[r2SCAN] GaN [P63mc, #186], wurtzite-type, sheared along [1-100] on (0001) with the remaining stresses relaxed to zero: bond distance r_Ga–N (bond with the largest elongation, shear strain 35%) = 2.123 angstrom, bond distance r_Ga–N (bond with the largest elongation, shear strain 35.9%) = 2.149 angstrom, bond distance r_Ga–N (bond with the largest elongation, shear strain 36.8%) = 2.205 angstrom